Calculated properties

r2SCAN+rVV10 predicts that MnFeTe4 [C2/m] has a density of electronic states at εF of 0.47 per eV per atom.